DFT results

| formula | space group | system | method | result |
|---|---|---|---|---|
| Be2HgZnSe4 | Cm | +1.8% shear strain between [100] and [010] | DFT (PBEsol) | wavenumber of the lowest-lying optical phonon at the Brillouin zone centre (negative if imaginary) 27.59 cm-1 |
| hexagonal Hf2ZrAl6 | P6/mmm | - | hybrid DFT (HSE06) | density of states N(E) averaged over approximately EF ± 0.2 eV 0.371 states/eV per atom |